* Na₂PtI₆ (R3̄, No. 148), ε_[112̄0] = +3%, uniaxial: r2SCAN+D3(BJ) calculated band gap 1.18 eV
* In₂SnPb (I4̄m2, No. 119), uniaxially strained by +2% along [010], zero transverse strain: PBEsol (remark: doubtful) mean Fermi speed 9.701 10⁵ m/s
* ScSbO₄ (Cmmm, No. 65): PBEsol conduction-band effective mass 0.33 m0
* CaRhN (P42/mmc): PBEsol bulk modulus B 109 GPa
* Cs₂PbClBr₅ (I4mm, No. 107): PET-OMAD-S+D3(BJ) (machine-learned potential) atomic volume 32.2 Å³ per atom
* MgCdSeTe (R3m, No. 160), under an applied pressure of 3 GPa: PET-OMat-S (machine-learned potential) atomic volume 29.6 Å³ per atom
* Ag₂In₂Te₃Se (C2, No. 5): r2SCAN atomic volume 32.5 Å³ per atom
* ScTaN2O (Ima2): r2SCAN conduction-band effective mass 0.41 m0
* Sc₂Se₃ (scandium(III) selenide) (Pnma, No. 62), +3% equibiaxial strain in (001): PBE0+SOC calculated min. direct gap 1.543 eV, elastic strain energy 15.72 meV atom⁻¹, average in-plane stress (tensile positive) 3.742 GPa; vs measured: unstrained Sc2Se3 (Fddd): band gap 2.13 eV
* TaCoCu₄ (F4̄3m, No. 216), with the lattice vectors of TaIrCu₄: HSE06 spin polarisation near the Fermi level 27.27 %, largest local magnetic moment (spin contribution) 2.037 μ_B
* Ge₅Si₃ (Cm, No. 8), -1% equibiaxial strain in (010): Tersoff (force field) (remark: without LO-TO splitting) highest optical phonon frequency at Γ 454 cm^-1
* AgTaCl₆ (R3̄, No. 148): HSE06 lowest optical-branch frequency at the BZ center (negative for an imaginary mode) 31.47 cm^-1